Simulation summary

We ran DFT-r2SCAN on Ag at the Σ13 (31-40)[0001] symmetric tilt grain boundary in hcp Ru (substituting for Ru 0.9 Å from the boundary plane, one solute atom per 0.83 nm²) (remark: this method missed its lab check) and found that its impurity segregation energy with respect to the substitutional position in bulk Ru (negative = attractive) is -0.99 eV.